With PBEsol, we obtain for HfO2: the (−111) surface of monoclinic HfO2 with 5 F and 1 H added, and 2 O removed, structure e0f8da a total energy change from the initial state of -0.23 eV. With r²SCAN, we obtain for a (213̄1)-oriented surface of AgNi₂Mg₃La₃ (P6̄2m) (nonmagnetic calculation) a γ_surf of 0.93 J/m².